Simulation summary

When H-saturated Si(111) (one H bonded to each top Si atom) after 3.5 H per nm² has been adsorbed (1.15 nm^2 surface supercell) is calculated with r2SCAN+rVV10 (remark: a rebuilt layer, which a real surface needn't reach), the number of broken back bonds in the cell is 3.